Relaxed structures from a DFT study of a Ga vacancy near the interface of Si3N4 on the polar faces of Al0.25Ga0.75N

They can include metastable forms and reference structures, such as a clean host or a free molecule. Learned potentials proposed many of the starting structures, and made any amorphous part.

A periodic cell (Al20Ga54H21N146Si50, charge -2, net moment 1 μB), relaxed in HSE06:
291
Lattice="11.4786 0 0 -0.4415 11.4701 0 -0.3003 -0.2072 23.7841" pbc="T T T"
H 7.289 10.305 0.025
N 10.179 1.198 0.448
N 0.041 6.637 0.534
N 9.173 4.404 0.681
N 6.981 1.972 0.802
N 3.82 2.71 0.83
N 0.764 3.545 0.811
N 6.09 5.016 0.775
N 2.137 8.892 0.807
N 10.544 9.685 0.798
N 4.293 11.07 0.768
N 1.605 0.41 0.89
N 3.105 5.806 0.947
N 8.309 7.369 0.93
N 5.25 8.034 0.929
N 7.463 10.418 1.01
Ga 8.739 2.487 1.281
Al 9.255 10.969 1.328
Ga 6.525 0.268 1.439
Ga 3.295 0.874 1.432
Al 0.396 1.683 1.392
Ga 5.674 3.175 1.417
Ga 10.959 4.863 1.416
Ga 1.795 7.062 1.393
Ga 10.151 7.88 1.367
Ga 2.573 4.1 1.464
Ga 7.84 5.571 1.46
Al 4.759 6.262 1.468
Ga 3.887 9.321 1.5
Al 0.833 10.184 1.456
Ga 6.992 8.626 1.563
N 0.185 1.931 3.164
N 0.836 9.857 3.234
N 9.22 10.939 3.236
N 3.75 1.009 3.299
N 8.733 2.516 3.274
N 10.948 4.895 3.317
N 10.07 7.843 3.311
N 6.527 0.188 3.386
N 5.648 3.322 3.372
N 2.57 4.05 3.409
N 7.817 5.541 3.378
N 4.827 6.314 3.387
N 1.758 7.059 3.382
N 3.904 9.294 3.424
N 6.945 8.607 3.468
Ga 10.139 1.249 3.925
Ga 6.98 2.005 3.943
Ga 0.779 3.49 3.949
Ga 9.211 4.275 3.944
Al 3.04 5.807 3.938
Ga 10.612 9.688 3.915
Ga 3.881 2.786 4.022
Al 6.092 5.049 3.984
Ga -0.035 6.638 3.984
Ga 8.334 7.336 3.985
Al 5.215 8.064 4.022
Al 2.111 8.845 3.981
Ga 7.478 10.431 3.975
Ga 4.357 11.076 4.071
N 10.099 1.228 5.898
N 6.985 1.952 5.921
N 0.776 3.551 5.924
N 9.253 4.298 5.907
N 6.113 5.038 5.874
N 3.007 5.83 5.869
N 8.336 7.356 5.929
N 5.197 8.12 5.907
N 2.176 8.833 5.903
N 10.541 9.653 5.886
N 7.431 10.451 5.934
N 3.903 2.752 5.952
N -0.029 6.563 5.95
N 4.384 11.113 6.008
N 1.729 0.465 6.075
Al 6.555 0.204 6.537
Ga 0.422 1.71 6.513
Ga 8.774 2.49 6.503
Ga 5.671 3.253 6.541
Ga 2.559 4.038 6.526
Al 10.989 4.801 6.512
Ga 7.882 5.554 6.497
Ga 4.776 6.312 6.519
Al 1.724 7.093 6.486
Ga 10.124 7.886 6.521
Ga 6.981 8.642 6.503
Al 3.887 9.354 6.528
Ga 0.855 10.18 6.498
Ga 9.233 10.92 6.531
Ga 3.44 0.952 6.57
N 6.548 0.21 8.449
N 10.992 4.794 8.423
N 7.831 5.551 8.442
N 1.731 7.086 8.388
N 3.928 9.322 8.427
N 8.757 2.501 8.461
N 5.639 3.286 8.507
N 2.616 4.003 8.497
N 4.832 6.311 8.488
N 10.105 7.907 8.478
N 6.949 8.622 8.458
N 0.849 10.165 8.544
N 9.218 10.913 8.501
N 3.464 1.007 8.571
N 0.406 1.716 8.556
Ga 9.204 4.306 9.021
Ga -0.037 6.604 9.015
Ga 8.32 7.357 9.009
Al 5.226 8.086 9.027
Al 1.724 0.452 9.107
Ga 10.096 1.238 9.099
Ga 6.986 1.995 9.087
Al 3.906 2.756 9.11
Ga 0.841 3.511 9.121
Al 6.113 5.032 9.051
Ga 3.022 5.809 9.086
Ga 2.15 8.853 9.103
Ga 7.44 10.405 9.077
Ga 4.319 11.13 9.066
Ga 10.571 9.69 9.175
N 8.346 7.379 10.927
N 5.216 8.08 10.923
N 3.907 2.774 11.018
N 9.197 4.311 10.956
N 6.133 5.001 10.951
N 2.967 5.843 11.043
N -0.017 6.643 10.951
N 4.274 11.037 11.016
N 1.699 0.454 11.084
N 10.067 1.293 11.058
N 7.04 1.976 11.07
N 0.822 3.504 11.135
N 2.183 8.801 11.087
N 7.436 10.406 11.052
N 10.558 9.753 11.217
Ga 10.971 4.866 11.518
Ga 6.471 0.16 11.59
Al 0.361 1.707 11.623
Al 8.789 2.575 11.574
Ga 5.675 3.23 11.626
Ga 7.866 5.618 11.575
Ga 4.784 6.269 11.553
Ga 10.1 7.902 11.598
Ga 6.986 8.593 11.56
Al 3.928 9.259 11.596
Ga 3.484 0.965 11.682
Al 1.669 7.072 11.673
Ga 9.138 11.024 11.738
Ga 2.602 4.06 11.778
Ga 0.946 10.124 11.839
H 0.246 1.521 13.21
H 3.79 1.14 13.286
N 6.094 0.006 13.425
N 8.937 2.945 13.385
N 10.792 5.199 13.453
N 8.074 5.766 13.497
N 5.006 6.1 13.457
N 9.983 7.81 13.496
N 6.972 8.273 13.453
N 1.384 7.155 13.552
N 4.052 8.682 13.558
N 5.566 3.142 13.735
N 2.942 4.282 13.662
N 9.01 0.009 13.818
N 1.572 9.833 13.819
H -0.021 4.535 13.87
Si 9.15 4.564 13.925
H 4.261 9.617 13.942
H 6.534 3.39 13.959
Si 8.388 7.407 14.005
Si 5.482 7.611 14.04
Si -0.223 6.839 14.112
Si 4.543 4.65 14.213
H 0.445 2.651 14.297
Si 2.375 8.349 14.312
Si 5.577 1.342 14.429
H 9.309 10.986 14.363
Si 6.947 11.199 14.493
Si 8.827 1.726 14.566
N 0.549 3.386 15.008
N 7.242 1.394 15.142
Si 2.167 3.907 15.123
Si 0.893 10.603 15.111
N 1.519 0.805 15.38
N 10.669 10.652 15.534
N 9.199 4.318 15.594
N 3.36 2.744 15.706
N 8.454 7.856 15.714
N 4.647 0.47 15.767
N 10.091 1.839 15.765
N 5.68 7.657 15.753
N 6.579 10.183 15.791
N 4.69 4.838 15.946
N -0.397 6.79 15.866
Si 10.611 3.459 16.021
N 2.799 8.048 16.007
Si -0.105 0.81 16.134
Si 3.016 1.183 16.143
H 9.044 5.111 16.2
N 1.934 5.255 16.254
Si 7.025 8.593 16.29
Si 9.796 7.585 16.748
Si 4.364 7.933 16.745
Si 4.522 3.348 16.838
N 1.277 10.026 16.751
Si 5.259 10.872 16.777
H 6.396 2.053 16.914
Si 0.479 5.753 17.006
Si 3.429 5.399 17.055
Si -0.373 10.204 17.154
Si 2.5 9.162 17.447
N 4.233 9.579 17.375
N 11.057 4.216 17.462
N 5.676 2.362 17.572
H 6.807 6.055 17.691
N 2.581 1.364 17.785
N 10.29 8.919 17.787
N -0.154 0.32 17.859
N 9.394 6.435 17.942
N 4.045 6.707 17.948
N 6.831 0.129 18.03
N 7.071 8.774 18.005
N 3.486 4.01 18.056
H 2.028 0.628 18.195
N 0.593 6.752 18.436
H 8.726 2.148 18.54
Si 7.922 5.997 18.651
Si 7.354 10.368 18.73
Si 2.668 2.736 18.798
Si 10.051 3.895 18.902
Si 5.887 1.291 19.009
N 9.643 2.214 18.968
N 8.346 4.434 19.196
Si 10.56 6.519 19.23
N 2.099 8.848 19.18
Si 10.357 0.692 19.283
N 8.966 10.679 19.345
Si 10.095 9.303 19.487
Si 6.493 8.131 19.572
Si 4.266 6.283 19.671
N 4.968 -0.057 19.801
N 1.294 3.037 19.815
Si 1.591 7.27 19.789
N 10.923 4.982 19.921
N 3.819 2.296 19.968
N 5.413 4.91 20.02
N 2.555 5.867 20.116
N 7.489 6.864 20.097
N 4.885 7.93 20.116
N 6.392 2.493 20.218
N 9.883 7.781 20.166
N 6.627 9.761 20.165
N 2.13 0.327 20.349
Si 7.1 4.062 20.302
N -0.036 9.898 20.426
Si 1.71 10.07 20.42
Si 1.114 4.663 20.467
Si 4.889 3.373 20.616
Si 3.763 0.735 20.655
Si 4.773 9.751 20.651
Si 1.119 1.605 20.906
H -0.392 10.709 20.947
N 10.981 0.938 20.993
Si 8.685 7.373 21.325
H 0.144 8.227 21.346
N 0.685 7.365 21.388
N 3.131 9.898 21.505
Si 7.248 10.1 21.769
N 8.358 0.282 22.001
N 7.344 4.325 22.035
N 0.765 4.838 22.168
N 9.539 6.031 22.207
N 8.181 8.746 22.158
N 5.516 10.155 22.244
N 4.061 0.943 22.325
N 4.505 3.641 22.267
H 7.561 0.82 22.354
Si 9.799 1.255 22.402
N 1.67 2.313 22.375
N 10.106 3.039 22.369
H 5.461 6.125 22.397
Si -0.171 6.246 22.514
Si 8.957 4.401 22.701
Si 5.76 4.739 22.814
Si 4.04 10.831 22.815
Si 3.413 2.411 22.904
Si 0.369 3.358 22.894
H 1.931 8.656 23.576
H 10.178 9.458 23.564
H 7.956 7.316 23.706
H 4.98 7.87 23.694

A periodic cell (Al20Ga54H21N146Si50, charge -3), relaxed in HSE06:
291
Lattice="11.4786 0 0 -0.4415 11.4701 0 -0.3003 -0.2072 23.7841" pbc="T T T"
H 7.297 10.372 0.035
N 10.143 1.234 0.436
N 0.031 6.636 0.53
N 9.161 4.419 0.679
N 6.958 1.981 0.822
N 0.724 3.564 0.824
N 6.082 5.021 0.776
N 2.125 8.884 0.804
N 10.523 9.639 0.768
N 4.428 10.951 0.755
N 3.83 2.834 0.867
N 8.29 7.369 0.928
N 5.248 8.011 0.95
N 3.081 5.834 0.991
N 7.503 10.438 1.02
N 1.483 0.407 1.19
Al 0.339 1.738 1.334
Ga 8.694 2.502 1.258
Ga 10.12 7.853 1.345
Al 0.809 10.141 1.349
Al 9.286 10.982 1.318
Ga 6.473 0.264 1.434
Ga 5.611 3.154 1.426
Ga 10.94 4.885 1.406
Ga 7.808 5.573 1.448
Ga 1.784 7.071 1.396
Ga 2.59 4.093 1.469
Al 4.754 6.261 1.471
Ga 6.975 8.657 1.542
Ga 3.889 9.358 1.506
Ga 1.827 0.5 3.122
N 0.315 1.851 3.242
N 9.253 10.954 3.239
N 8.784 2.524 3.267
N 10.953 4.877 3.319
N 10.098 7.858 3.303
N 0.871 10.01 3.268
N 6.543 0.206 3.393
N 5.669 3.337 3.388
N 2.567 4.085 3.429
N 7.825 5.559 3.377
N 4.831 6.331 3.398
N 1.732 7.119 3.394
N 3.901 9.312 3.439
N 6.956 8.626 3.461
N 3.494 0.97 3.739
Ga 10.134 1.26 3.942
Ga 6.986 2.015 3.927
Ga 9.202 4.292 3.949
Al 3.039 5.839 3.925
Ga 10.594 9.684 3.923
Ga 3.888 2.755 3.984
Ga 0.81 3.535 3.977
Al 6.089 5.057 3.986
Ga -0.035 6.63 3.996
Ga 8.333 7.356 3.975
Al 5.217 8.089 4.013
Al 2.142 8.876 4.001
Ga 7.472 10.453 3.962
Ga 4.334 11.154 4.028
N 10.093 1.245 5.905
N 6.991 1.968 5.919
N 0.773 3.567 5.943
N 9.254 4.312 5.912
N 6.121 5.059 5.879
N 3.001 5.864 5.867
N 8.341 7.369 5.923
N 5.204 8.131 5.906
N 2.17 8.858 5.915
N 10.541 9.654 5.885
N 7.444 10.462 5.931
N 3.91 2.813 5.972
N -0.032 6.572 5.957
N 4.412 11.106 6.025
N 1.66 0.462 6.069
Ga 3.431 0.965 6.391
Al 6.556 0.215 6.528
Ga 0.404 1.734 6.547
Ga 8.763 2.505 6.506
Ga 5.67 3.269 6.534
Ga 2.571 4.065 6.523
Al 10.986 4.813 6.525
Ga 7.88 5.571 6.495
Ga 4.778 6.328 6.51
Al 1.725 7.112 6.489
Ga 10.118 7.891 6.526
Ga 6.982 8.658 6.494
Al 3.901 9.375 6.522
Ga 0.843 10.181 6.537
Ga 9.232 10.93 6.531
N 6.558 0.223 8.448
N 10.988 4.808 8.432
N 7.833 5.564 8.444
N 1.728 7.099 8.392
N 3.927 9.326 8.427
N 3.45 1.016 8.518
N 8.76 2.514 8.464
N 5.647 3.297 8.509
N 2.609 4.024 8.501
N 4.832 6.322 8.486
N 10.104 7.919 8.482
N 6.951 8.633 8.455
N 9.222 10.923 8.502
N 0.401 1.732 8.57
N 0.845 10.171 8.558
Ga 9.201 4.317 9.023
Al 6.112 5.041 9.046
Ga -0.037 6.616 9.019
Ga 8.318 7.368 9.01
Al 5.227 8.097 9.022
Ga 4.306 11.155 9.02
Al 1.736 0.468 9.088
Ga 10.092 1.247 9.104
Ga 6.985 2.006 9.082
Al 3.901 2.753 9.07
Ga 0.844 3.528 9.125
Ga 3.024 5.821 9.084
Ga 2.157 8.863 9.105
Ga 7.438 10.416 9.073
Ga 10.568 9.701 9.185
N 6.134 5.011 10.948
N 8.348 7.386 10.929
N 5.219 8.088 10.92
N 3.906 2.78 10.996
N 9.197 4.318 10.958
N 2.967 5.852 11.043
N -0.017 6.651 10.954
N 7.438 10.411 11.049
N 4.274 11.047 10.991
N 1.701 0.461 11.077
N 10.066 1.299 11.061
N 7.041 1.983 11.068
N 0.821 3.512 11.137
N 2.185 8.807 11.088
N 10.558 9.761 11.223
Ga 10.971 4.872 11.518
Ga 4.785 6.277 11.548
Ga 6.467 0.165 11.574
Al 0.363 1.712 11.617
Al 8.787 2.581 11.572
Ga 5.671 3.235 11.611
Ga 7.865 5.624 11.575
Ga 10.102 7.908 11.6
Ga 6.987 8.6 11.559
Al 3.932 9.272 11.585
Ga 3.49 0.973 11.658
Al 1.671 7.079 11.672
Ga 9.135 11.032 11.743
Ga 2.606 4.064 11.767
Ga 0.95 10.133 11.836
H 0.249 1.521 13.203
H 3.809 1.149 13.27
N 6.091 -0.003 13.41
N 8.937 2.948 13.383
N 10.793 5.2 13.452
N 8.076 5.767 13.496
N 5.006 6.101 13.452
N 1.386 7.155 13.549
N 9.986 7.81 13.497
N 6.975 8.271 13.451
N 4.054 8.684 13.553
N 5.563 3.142 13.722
N 2.943 4.28 13.653
N 9.011 0.006 13.81
N 1.574 9.831 13.816
H 6.533 3.385 13.946
H -0.02 4.534 13.87
Si 9.151 4.565 13.925
H 4.263 9.618 13.939
Si 8.391 7.407 14.004
Si 5.483 7.611 14.035
Si -0.22 6.838 14.111
Si 4.544 4.648 14.204
H 0.444 2.649 14.289
Si 2.379 8.348 14.309
Si 5.566 1.335 14.413
H 9.308 10.984 14.358
Si 6.943 11.197 14.482
Si 8.824 1.724 14.559
N 0.549 3.384 15
N 7.237 1.391 15.123
Si 2.169 3.902 15.116
Si 0.894 10.599 15.108
N 1.518 0.801 15.368
N 10.67 10.648 15.531
N 9.204 4.317 15.593
N 10.094 1.834 15.75
N 3.358 2.736 15.695
N 5.682 7.653 15.747
N 8.458 7.851 15.712
N 4.643 0.461 15.755
N 6.58 10.181 15.78
N 4.69 4.831 15.937
N -0.393 6.784 15.863
Si 10.611 3.451 16.018
N 2.799 8.041 16.001
Si -0.104 0.807 16.126
Si 3.016 1.175 16.134
H 9.049 5.107 16.203
N 1.939 5.248 16.246
Si 7.027 8.592 16.281
Si 9.802 7.58 16.748
Si 4.365 7.925 16.742
N 1.28 10.022 16.747
Si 4.526 3.339 16.825
Si 5.262 10.871 16.776
H 6.418 2.06 16.926
Si 0.487 5.745 17.003
Si 3.432 5.386 17.054
Si -0.369 10.206 17.153
Si 2.504 9.157 17.444
N 4.233 9.572 17.362
N 11.069 4.202 17.458
N 5.677 2.36 17.561
H 6.828 6.038 17.686
N 2.579 1.351 17.774
N 10.296 8.916 17.781
N -0.145 0.327 17.851
N 9.41 6.424 17.939
N 4.05 6.694 17.942
N 6.807 0.126 18.029
N 3.488 3.994 18.047
N 7.076 8.771 17.989
H 2.043 0.609 18.195
N 0.608 6.749 18.426
Si 7.939 5.989 18.652
Si 7.351 10.372 18.717
Si 2.705 2.706 18.804
H 8.643 2.18 18.945
Si 10.062 3.89 18.897
Si 5.832 1.297 19.019
N 9.655 2.215 18.96
N 8.366 4.435 19.215
Si 10.58 6.508 19.229
N 2.106 8.841 19.174
Si 10.366 0.688 19.277
N 8.973 10.68 19.326
Si 10.1 9.3 19.483
Si 6.503 8.128 19.559
Si 4.283 6.268 19.67
N 4.965 -0.097 19.803
Si 1.606 7.263 19.783
N 3.925 2.223 19.894
N 1.366 3.023 19.857
N 10.957 4.97 19.912
N 5.42 4.886 20.008
N 2.568 5.861 20.114
N 7.5 6.862 20.087
N 4.898 7.914 20.103
N 6.653 9.746 20.149
N 6.436 2.482 20.214
N 9.896 7.772 20.155
Si 7.102 4.068 20.309
N 2.142 0.322 20.363
N -0.025 9.894 20.416
Si 1.729 10.062 20.428
Si 1.147 4.653 20.476
Si 4.912 3.34 20.629
Si 3.783 0.698 20.693
Si 4.778 9.741 20.655
Si 1.13 1.587 20.939
H -0.383 10.706 20.936
N 10.985 0.927 20.995
Si 8.696 7.371 21.317
H 0.151 8.215 21.337
N 0.693 7.354 21.381
N 3.139 9.881 21.51
Si 7.252 10.091 21.758
N 8.363 0.281 21.982
N 7.334 4.334 22.038
N 8.209 8.746 22.146
N 0.777 4.827 22.173
N 9.546 6.026 22.195
N 5.538 10.15 22.207
H 7.56 0.807 22.34
N 4.497 3.597 22.254
N 4.075 0.92 22.351
Si 9.785 1.268 22.387
N 1.642 2.262 22.428
N 10.096 3.047 22.355
H 5.419 6.094 22.383
Si -0.166 6.233 22.507
Si 8.945 4.404 22.698
Si 5.726 4.715 22.822
Si 0.365 3.35 22.901
Si 4.073 10.81 22.872
Si 3.417 2.352 23.02
H 10.096 9.384 23.538
H 1.944 8.63 23.576
H 7.936 7.315 23.704
H 4.96 7.872 23.716

A periodic cell (Al20Ga54H21N146Si50, charge -3), relaxed in HSE06:
291
Lattice="11.4786 0 0 -0.4415 11.4701 0 -0.3003 -0.2072 23.7841" pbc="T T T"
H 7.273 10.327 0.029
N 10.176 1.198 0.445
N 0.044 6.638 0.533
N 9.173 4.405 0.682
N 6.973 1.97 0.805
N 3.815 2.722 0.835
N 0.767 3.548 0.81
N 6.092 5.016 0.778
N 2.141 8.893 0.807
N 10.544 9.686 0.794
N 4.297 11.062 0.771
N 1.615 0.415 0.87
N 3.108 5.814 0.946
N 8.314 7.37 0.933
N 5.256 8.034 0.933
N 7.464 10.424 1.013
Ga 8.728 2.485 1.29
Al 9.257 10.969 1.33
Al 0.406 1.675 1.389
Ga 5.661 3.165 1.443
Ga 10.962 4.859 1.421
Ga 1.802 7.069 1.399
Ga 10.156 7.884 1.372
Al 0.84 10.197 1.449
Ga 6.508 0.27 1.47
Ga 2.583 4.104 1.473
Ga 7.839 5.572 1.464
Al 4.763 6.266 1.474
Ga 3.891 9.329 1.51
Ga 3.278 0.881 1.556
Ga 6.995 8.633 1.566
N 0.17 1.943 3.154
N 0.833 9.841 3.222
N 9.236 10.936 3.237
N 3.704 1.005 3.341
N 8.732 2.519 3.279
N 10.956 4.898 3.321
N 10.075 7.842 3.314
N 6.571 0.177 3.406
N 5.672 3.353 3.382
N 2.583 4.054 3.414
N 7.829 5.549 3.382
N 4.835 6.326 3.392
N 1.769 7.062 3.387
N 3.914 9.305 3.43
N 6.956 8.608 3.472
Ga 10.136 1.253 3.92
Ga 6.968 2.005 3.937
Ga 0.8 3.484 3.941
Ga 9.217 4.275 3.941
Al 3.051 5.804 3.938
Ga 10.62 9.69 3.911
Ga 3.887 2.716 3.987
Al 6.1 5.059 3.986
Ga -0.024 6.642 3.981
Ga 8.341 7.339 3.984
Al 5.218 8.082 4.02
Al 2.125 8.859 3.974
Ga 7.491 10.433 3.977
Ga 4.326 11.151 4.033
N 10.097 1.233 5.9
N 6.988 1.958 5.926
N 0.779 3.553 5.924
N 9.259 4.301 5.91
N 6.12 5.048 5.881
N 3.012 5.836 5.873
N 8.342 7.358 5.933
N 5.204 8.126 5.91
N 2.18 8.838 5.904
N 10.544 9.653 5.888
N 7.442 10.451 5.943
N 3.909 2.76 5.95
N -0.024 6.567 5.953
N 4.391 11.119 6.007
N 1.712 0.464 6.169
Al 6.556 0.207 6.523
Ga 3.449 0.958 6.534
Ga 0.413 1.722 6.518
Ga 8.771 2.493 6.498
Ga 5.669 3.258 6.528
Ga 2.57 4.036 6.51
Al 10.996 4.804 6.507
Ga 7.888 5.557 6.495
Ga 4.781 6.32 6.514
Al 1.731 7.098 6.48
Ga 10.128 7.887 6.518
Ga 6.986 8.646 6.5
Al 3.894 9.369 6.513
Ga 0.855 10.171 6.503
Ga 9.239 10.923 6.529
N 6.556 0.213 8.447
N 10.994 4.801 8.423
N 7.836 5.556 8.445
N 1.735 7.089 8.388
N 3.931 9.325 8.424
N 8.759 2.506 8.462
N 5.644 3.293 8.507
N 2.618 4.008 8.495
N 4.835 6.317 8.489
N 10.107 7.91 8.481
N 6.953 8.625 8.46
N 9.224 10.917 8.505
N 3.475 1.015 8.57
N 0.399 1.73 8.571
N 0.849 10.156 8.559
Ga 9.208 4.309 9.016
Al 6.116 5.036 9.044
Ga -0.034 6.609 9.011
Ga 8.323 7.361 9.006
Al 5.229 8.092 9.021
Ga 4.322 11.136 9.048
Al 1.73 0.458 9.064
Ga 10.095 1.243 9.1
Ga 6.987 2 9.078
Al 3.91 2.761 9.097
Ga 0.845 3.521 9.117
Ga 3.026 5.811 9.079
Ga 2.157 8.855 9.1
Ga 7.444 10.409 9.069
Ga 10.573 9.692 9.176
N 6.136 5.008 10.948
N 8.35 7.383 10.928
N 5.219 8.085 10.921
N 3.911 2.782 11.015
N 9.2 4.314 10.955
N 2.969 5.848 11.041
N -0.015 6.648 10.951
N 7.441 10.407 11.048
N 4.279 11.04 11.009
N 1.709 0.46 11.08
N 10.068 1.296 11.062
N 7.042 1.979 11.069
N 0.825 3.512 11.136
N 2.188 8.803 11.089
N 10.561 9.758 11.222
Ga 10.973 4.87 11.514
Ga 4.787 6.274 11.547
Ga 6.477 0.16 11.58
Al 0.367 1.712 11.611
Al 8.79 2.578 11.571
Ga 5.681 3.237 11.62
Ga 7.869 5.622 11.57
Ga 10.103 7.907 11.597
Ga 6.989 8.596 11.556
Al 3.932 9.264 11.592
Ga 3.496 0.971 11.652
Al 1.672 7.076 11.671
Ga 9.14 11.028 11.736
Ga 2.603 4.066 11.772
Ga 0.951 10.131 11.828
H 0.254 1.53 13.201
H 3.874 1.166 13.287
N 6.09 -0.018 13.413
N 8.935 2.948 13.383
N 10.791 5.202 13.452
N 8.074 5.769 13.495
N 5.004 6.103 13.454
N 9.983 7.812 13.497
N 6.972 8.273 13.452
N 1.384 7.157 13.552
N 4.052 8.684 13.558
N 5.563 3.149 13.723
N 2.939 4.283 13.659
N 9.004 0.011 13.818
N 1.574 9.836 13.82
H -0.022 4.536 13.868
Si 9.149 4.566 13.921
H 4.264 9.619 13.939
H 6.53 3.387 13.96
Si 8.387 7.409 14.003
Si 5.481 7.612 14.037
Si -0.223 6.841 14.111
Si 4.543 4.65 14.205
H 0.44 2.651 14.29
Si 2.376 8.351 14.31
Si 5.535 1.326 14.39
H 9.303 10.989 14.361
Si 6.938 11.202 14.489
Si 8.812 1.727 14.561
N 0.545 3.384 15.005
N 7.221 1.395 15.12
Si 2.164 3.905 15.119
Si 0.89 10.602 15.11
N 1.511 0.805 15.376
N 10.666 10.649 15.533
N 9.197 4.32 15.591
N 3.354 2.738 15.699
N 8.453 7.857 15.713
N 4.634 0.458 15.758
N 10.082 1.838 15.76
N 5.678 7.657 15.751
N 6.576 10.185 15.789
N 4.687 4.834 15.94
N -0.399 6.79 15.865
Si 10.606 3.456 16.017
N 2.796 8.047 16.005
Si -0.114 0.809 16.131
Si 3.009 1.178 16.14
H 9.046 5.114 16.197
N 1.932 5.253 16.251
Si 7.023 8.595 16.289
Si 9.795 7.585 16.748
Si 4.362 7.932 16.744
Si 4.518 3.342 16.829
N 1.275 10.026 16.751
Si 5.255 10.873 16.773
H 6.386 2.042 16.902
Si 0.477 5.751 17.005
Si 3.428 5.395 17.052
Si -0.375 10.205 17.155
Si 2.498 9.161 17.447
N 4.231 9.577 17.373
N 11.055 4.214 17.457
N 5.67 2.355 17.562
H 6.809 6.053 17.687
N 2.576 1.361 17.781
N 10.289 8.919 17.786
N -0.158 0.321 17.855
N 9.394 6.433 17.941
N 4.045 6.703 17.944
N 6.824 0.129 18.028
N 3.484 4.005 18.048
N 7.069 8.775 18.003
H 2.031 0.624 18.198
N 0.593 6.751 18.432
H 8.706 2.151 18.579
Si 7.922 5.996 18.65
Si 7.349 10.37 18.73
Si 2.672 2.731 18.797
Si 10.05 3.894 18.9
Si 5.873 1.292 19.009
N 9.642 2.214 18.963
N 8.345 4.433 19.195
Si 10.562 6.517 19.23
N 2.097 8.846 19.177
Si 10.356 0.692 19.285
N 8.963 10.68 19.341
Si 10.092 9.303 19.488
Si 6.492 8.131 19.573
Si 4.267 6.279 19.671
N 4.964 -0.064 19.797
N 1.301 3.036 19.814
Si 1.591 7.268 19.788
N 3.836 2.284 19.95
N 10.926 4.979 19.916
N 5.412 4.905 20.012
N 2.556 5.865 20.112
N 7.489 6.863 20.093
N 4.884 7.926 20.112
N 6.396 2.492 20.212
N 9.881 7.779 20.163
N 6.627 9.759 20.164
N 2.13 0.327 20.346
Si 7.1 4.061 20.305
N -0.037 9.898 20.422
Si 1.711 10.07 20.422
Si 1.115 4.659 20.469
Si 4.89 3.368 20.619
Si 3.764 0.729 20.661
Si 4.769 9.753 20.656
Si 1.118 1.603 20.91
H -0.393 10.711 20.943
N 10.98 0.937 20.989
Si 8.685 7.37 21.326
H 0.145 8.224 21.343
N 0.684 7.362 21.382
N 3.129 9.898 21.504
Si 7.244 10.1 21.772
N 8.356 0.281 22
N 7.343 4.323 22.034
N 0.764 4.837 22.165
N 9.54 6.028 22.203
N 8.18 8.744 22.15
N 5.513 10.156 22.239
N 4.065 0.942 22.323
N 4.503 3.634 22.264
H 7.563 0.812 22.377
Si 9.796 1.254 22.412
N 1.671 2.314 22.37
N 10.107 3.038 22.366
H 5.458 6.113 22.392
Si -0.17 6.244 22.52
Si 8.957 4.398 22.706
Si 5.756 4.731 22.823
Si 4.038 10.833 22.834
Si 3.412 2.401 22.923
Si 0.371 3.357 22.898
H 1.943 8.658 23.577
H 10.176 9.458 23.56
H 7.959 7.316 23.71
H 4.984 7.874 23.699
